Simulation summary

At the GGA-PBEsol level, cubic HfPdZn₂ (space group F-43m) shows an atomic volume of 15.5 Å3/atom. At the GGA-PBEsol level, germanium substituting for tin in tetragonal Cu₂Sn (space group P4/nmm) (1/8 substitution) shows an average DOS within approximately ±0.4 eV of the Fermi level of 0.316 states/eV per atom. According to r²SCAN, tetragonal Rb₂MgSnTe₄ (space group I-42m) has a theoretical density of 4.609 g/cm^3, an avg. NN distance rNN of 3.016 Å, an a-axis lattice constant of 8.970 Å, a c-axis length of 7.382 Å and an average distance between Rb and its 10 nearest neighbours of 3.791 Å. At the r²SCAN level, gallium substituting for scandium (site 2 of 2) in monoclinic Sc₆As₅Te (space group C2/m) (1/18 substitution) shows a substitution energy E_sub of 3.83 eV. At the PET-OMat-S (machine-learned potential) level, tetragonal Hf₂MoPd (space group P4/mmm) shows a lowest zone-center optical phonon frequency (negative if imaginary) of 76.99 cm-1. At the GGA-PBEsol level, Mn4Co8Si3Ge (space group Pm-3m) shows a MnCo₂Si–MnCo₂Ge mixing energy (Fm-3m endmembers as reference) of 0.961 meV/atom. At the r²SCAN level, the (11-20) facet of trigonal ZrMo₂SiC₄ (space group P3m1) (slab thickness = 6.8 Å) shows a surface formation energy of 2.10 J/m2. At the r²SCAN+rVV10 level, the (110) facet of orthorhombic MgNi₂H₃ (space group Cmce) (slab thickness = 4.0 Å) (remark: doubtful: it includes the strain energy of another functional's geometry) shows a surface formation energy of 1.21 J/m2.